First-principles data

triclinic La4Si4O13 in P-1 (start: HSE06) was studied in G0W0 from HSE06 (with r2SCAN's spin-orbit coupling added), where its lowest direct HSE06+G0W0 bandgap with SOC equals 7.00 eV and its Eg^dir − Eg (HSE06+G0W0, with SOC) equals 0.00 eV.
Ag2GeTeO6 in R3 (start: HSE06) was studied in G0W0 from HSE06 (with r2SCAN's spin-orbit coupling added), where its lowest direct HSE06+G0W0 bandgap with SOC equals 2.82 eV and its Eg^dir − Eg (HSE06+G0W0, with SOC) equals 0.03 eV.
Within G0W0 from HSE06 (with r2SCAN's spin-orbit coupling added), monoclinic Cd2GaAlAs2S2 in P2_1 (start: HSE06) is found to have a lowest direct HSE06+G0W0 bandgap with SOC of 2.36 eV and an Eg^dir − Eg (HSE06+G0W0, with SOC) of 0.00 eV.
Within G0W0 from HSE06 (with r2SCAN's spin-orbit coupling added), monoclinic K3La2V3O12 in C2/c (start: HSE06) is found to have a lowest direct HSE06+G0W0 bandgap with SOC of 6.47 eV and an Eg^dir − Eg (HSE06+G0W0, with SOC) of 0.02 eV.